First-principles data

With r2SCAN+rVV10 on r2SCAN geometries, we obtain for an extra rhodium atom in fluorosilicate glass (SiOF) with F content of 7% (mean of per-cell minimum-energy sites) (remark: not checked against measurements; the glass is a bond-switching model; inside a band) an ε(+3/+2) − Ev of -1.61 eV.
With LDA, we obtain for the perovskite phase of PbTiO₃ ((001) epitaxial film at a biaxial misfit strain of -1%, P4mm phase) (remark: not checked against measurements; functionals give different space groups) a strain energy E_strain relative to the zero-stress cell of 3.7 meV per formula unit and an average in-plane stress (tensile positive) of 1.5 GPa.
Calculations on the asymmetric Σ3 (441)/(225)[11̄0] tilt grain boundary in CsCl-type NiAl with r2SCAN (remark: a lower structure may exist) yield a nearest-neighbour Al–Al spacing (minimum) of 2.60 Å, a shortest Al-Ni contact of 2.34 Å and a nearest-neighbour Ni–Ni spacing (minimum) of 2.37 Å.
With r2SCAN+rVV10, we obtain for the band of the bend of SiH bonded to two Cl and O (mixed with the skeletal bend at SiH bonded to two Cl and O; the higher in wavenumber of 2 such; one mode per cell) at the reacting site before the step O-SiHCl2* + H2O → O-SiHCl(OH)* + HCl (earlier: SiHCl3 binds at O-H and loses Cl as HCl) on amorphous SiO₂ surface model (OH coverage = 4.1 nm⁻²) (slab model with a cell area of 1.5 nm²) (remark: not checked against measurements; one small patch, and a learned potential made the glass) an IR band intensity per simulation cell (electric field along the surface normal) of 6.3 km/mol.
With r2SCAN+rVV10, we obtain for single Cr atom on free-standing ML 1H-MoS₂ with one empty S column (at the first-order saddle point of the penetration path) (remark: the top is a crossing of two electronic states) an out-of-plane distance from the centre plane of the sheet of 0.30 Å, a Cr Bader charge of 0.24 e, a Hirshfeld-partitioned spin magnetization on Cr of 0.64 μ_B, a M_tot of 0 μ_B, a closest Cr–Mo distance of 2.04 Å and a closest Cr–S distance of 2.58 Å.
With r2SCAN, we obtain for Si_Hf in the Ru(0001)/a-HfO₂/Ru(0001) stack (site coordinated to 5 O and 3 Ru, 3.0 Å from the electrode's surface plane at interface 1, 10.5×10¹³ cm⁻²) (remark: one site in one model; includes another atom's leaving its site) a Bader charge transfer from defect to electrode, in electrons gained by the electrode of -0.18, a minimum bond length at the Si atom (Si–O bond) of 1.61 Å and a Bader charge of the Si atom of 3.30 e.
With r2SCAN+rVV10, we obtain for vacancy-compensated Ba-doped Pca2₁ Hf₀.₅Zr₀.₅O₂, Ba on 3.12% of cation sites and vacancies on 1.56% of O sites (Zr₁₆Hf₁₅BaO₆₃ SQS (one configuration), (111) film, in-plane strain +3% biaxial, single domain, long axis labelled 1, polarization axis labelled 3 with its sense taken from the fluorite parent) (remark: not checked against measurements; functionals disagree widely) a piezoelectric coefficient e33 of -1.86 C/m².
Calculations on B migration by the interstitial mechanism in Mo [Im-3m] (at the highest saddle for diffusion in three dimensions, B next to 4 Mo) with r2SCAN (remark: rough, from a coarse k-mesh) yield a relaxation volume of 10.1 Å3.
Calculations on O_i near the a-Al₂O₃/a-InGa₃Zn₂O₈ interface (2.9 Å from interface 2 in a-Al₂O₃, bonded to 2 O for q = +2 and to 3 Al for q = -2) with HSE06 (remark: one site in one model) yield a total spin magnetic moment (q = -2) of 0.00 μ_B, a shortest interatomic distance from the O atom to a bonded neighbour, Al, charge state -2 of 1.801 Å and an IAO partial charge on O (charge state -2) of -0.94 e.
Calculations on the etch step (*Ge)2(*SiF)SiF + HF(g) → (*Ge)(*SiF)SiF2 + *GeH (HF breaking the Si-Ge back bond; Ge in place of two of the site's Si neighbours) on Si(100)-(2×1), with one F on each dimer atom (1.18 nm² cell) with r2SCAN+rVV10 (remark: this method missed its lab check on barriers) yield an activation energy Ea with respect to the adsorbed reactant state of 1.43 eV, a transition state energy ETS referenced to the free reactants of 1.02 eV and an energy barrier for the reverse reaction of 1.72 eV.
Calculations on a N_Si center in beta-silicon nitride (charge -2, C1 symmetry, local vibrational mode: the only one found about its light atoms, mainly a stretch of N-N, in a phonon gap) with r2SCAN (remark: the defect has a further local mode, which wasn't calculated) yield a modal KE fraction (N neighbor, 1.44 Å from defect N) of 0.28, a fractional contribution of the defect's nitrogen atom to the kinetic energy of the mode of 0.24, a fraction of the mode's kinetic energy on a nearby Si atom (larger contribution of 2 such atoms) of 0.07, a fractional contribution of a nearby silicon atom to the kinetic energy of the mode (lesser of 2 such contributions) of 0.06, a modal KE fraction (N neighbor, 1.45 Å from defect N) of 0.02 and an angle between the c axis and the displacement of the defect N atom of 65 degrees.
With PBEsol, we obtain for an isolated Cu adatom on one Ti layer pseudomorphic with Ta(110) (remark: the same calculation in r2SCAN+rVV10 missed its lab check on metal adatoms; the added element's arrangement is assumed) an E_ads (vs. isolated atom, negative = bound) of -3.821 eV.
Calculations on a neutral As atom on Si's site in H-terminated Si(001)-(2×1) under −1.5% in-plane strain (2.29 nm² simulation cell) with HSE06-D3(BJ)//r2SCAN+rVV10 (remark: r2SCAN+rVV10 missed its lab check; its electronic state is in doubt) yield an E_seg, 9th → 1st (outermost) layer (negative if favorable) of 0.44 eV, a segregation energy from the ninth to the second atomic layer, negative if favourable of 0.07 eV, a layer-9-to-layer-3 segregation energy, inter-row position, negative values favour segregation of 0.19 eV, an E_seg, 9th → 3rd layer, under a dimer row (negative if favorable) of -0.01 eV, an E_seg(9→4), inter-row site, negative = favourable of 0.11 eV and an E(layer 4, under a dimer row) − E(layer 9) of 0.00 eV.
Calculations on an O atom (bonded to 2 In and 2 Zn; 3.40 Å from the defect) at interstitial H (charge -1; as H on metal; nearest metals Zn at 1.6 Å, In at 2.1 Å, In at 2.3 Å, Zn at 2.6 Å and Zn at 3.1 Å) in amorphous In-Zn oxide (In:Zn = 1:1) with r2SCAN (remark: not checked against measurements; a learned potential made the glass; usually not the lowest form at this charge; includes a lasting rearrangement of the glass; without the cell's charged background, about 0.2 eV higher per unit of positive charge; with the core hole its sign may differ) yield an initial-state ΔBE(O 1s) vs. the O mean in the defect-free film of 0.49 eV and an initial-state O 1s core-level binding energy shift relative to the same atom in the defect-free structure of 0.19 eV.
Calculations on an O atom (bonded to 2 Ga and 1 Zn; 3.01 Å from the defect) at an O vacancy (charge 0; the missing O was bonded to 3 Ga; nearest metals Ga at 1.6 Å, Ga at 1.7 Å, Ga at 2.4 Å, Ga at 2.8 Å and Zn at 3.1 Å) in amorphous Ga-Zn oxide (Ga:Zn = 2:1) with r2SCAN (remark: such values missed their lab check; a learned potential made the glass; includes a lasting rearrangement of the glass) yield a ¹⁷O QCC (C_Q) of 5.14 MHz and an electric field gradient asymmetry parameter of 0.27.
Calculations on a stack of MoS2, WS2 and WS2 (bottom to top) in AbA BcB CaC stacking (sites lettered from the bottom, anions in capitals, strained to a common lattice) with rev-vdW-DF2 (remark: not checked against measurements) yield a lattice constant of 3.168 Å, an areal binding energy per interlayer interface of 22.42 meV/Å², a potential step ΔV (upper minus lower vacuum) of -86.6 mV and a vertical electric polarisation P_2D (upwards taken as positive) of -0.767 pC/m.